{"compound": "dissociative ionization of gaseous W(O)H into WH + O⁺ + 2 e⁻ by electron impact", "method": "r²SCAN-D4//ωB97X-D3(BJ)", "remark": "not checked against measurements", "thermochemical threshold energy at 0 K [eV]": 20.91}
{"compound": "the gas-phase dissociative electron attachment e⁻ + IrMe(CO)2 → Ir(CO)2 + CH3⁻", "method": "B2GP-PLYP-D3(BJ)//ωB97X-D3(BJ)", "remark": "not checked against measurements", "thermochemical threshold energy at 0 K [eV]": 2.44}
{"compound": "the gas-phase dissociative ionization e⁻ + FeO(OH) → FeO + OH⁺ + 2 e⁻", "method": "B2GP-PLYP-D3(BJ)//ωB97X-D3(BJ)", "remark": "not checked against measurements; a ground state's spin is unsure", "thermochemical threshold energy at 0 K [eV]": 17.35}
{"compound": "gas-phase dissociative electron attachment e⁻ + AlH3(NEtMe2) → AlH2(NEtMe2) + H⁻", "method": "CCSD(T)//ωB97X-D3(BJ)", "remark": "not checked against measurements", "thermochemical threshold energy at 0 K [eV]": 3.03}
{"compound": "gas-phase dissociative ionization e⁻ + SiMe2F → SiMeF⁺ + CH3 + 2 e⁻", "method": "PBE0-D3(BJ)//ωB97X-D3(BJ)", "remark": "not checked against measurements", "thermochemical threshold energy at 0 K [eV]": 11.13}
{"compound": "reaction GeH(GeH₃)(g) + e⁻ → GeH⁺(g) + GeH₃(g) + 2e⁻", "method": "B2GP-PLYP-D3(BJ)//ωB97X-D3(BJ)", "remark": "not checked against measurements", "thermochemical threshold energy at 0 K [eV]": 10.10}
{"compound": "gas-phase ion-pair process e⁻ + SiH₃SiH → SiH⁺ + SiH₃⁻ + e⁻", "method": "r²SCAN-D4//ωB97X-D3(BJ)", "remark": "not checked against measurements", "thermochemical threshold energy at 0 K [eV]": 9.41}
{"compound": "the gas-phase dissociative ionization e⁻ + cyclohexanone → C6H9O (SMILES O=C1[CH]CCCC1) + H⁺ + 2 e⁻", "method": "PBE0-D3(BJ)//ωB97X-D3(BJ)", "thermochemical threshold energy at 0 K [eV]": 17.30}